DFT results

At the r2SCAN meta-GGA level, H interstitial near the interface between HfO₂ and In-terminated InAs(001) (0.8 Å into the amorphous HfO2 from interface 1, the upper cation-terminated (001) face of InAs against HfO2, bonded to 1 O at charge +1, bonded to 1 Hf + 1 In at charge -1) (remark: one site in one model; one charge is only metastable; the same calculation in HSE06 missed its lab check) shows a transition level above valence band of InAs (+1/-1) of 1.04 eV.
At the r2SCAN meta-GGA level, V_O near the Al₂O₃/InAs(001) interface (In-terminated InAs) (4.5 Å into the amorphous Al2O3 from interface 2, the lower cation-terminated (001) face of InAs against Al2O3, at a site bonded to 3 Al) (remark: one site in one model; one charge is only metastable; includes a wider rearrangement of the stack; a nearby site is lower; a lower state of another sort isn't counted; a lower structure may be missing; the same calculation in HSE06 missed its lab check) shows a transition level above valence band of InAs (+2/+1) of 2.39 eV and a transition level above valence band of InAs (+2/0) of 1.28 eV.